{"formula": "SiGe₇", "sg": "P3m1, #156", "case": "-1.5% strain applied along the [0001] axis", "xc": "PBE0", "calculated VBM–CBM gap [eV]": 1.25}
{"formula": "BaCaTi2O6", "sg": "P4/mmm", "case": "-1.6% biaxial strain in the (110) plane", "xc": "rigid-ion Morse (force field)", "volume [Å³ per atom]": 11.8}
{"formula": "Ni₄GeSi₃", "sg": "P2₁, #4", "xc": "MACE-MPA-0 (machine-learned potential)", "softest optical mode frequency at q = 0 (negative if unstable) [cm^-1]": 98.24}
{"formula": "AsScSeTe₂", "sg": "R3m, #160", "xc": "DFT (LDA)", "remark": "without LO-TO splitting", "top zone-centre optical mode [cm^-1]": 259}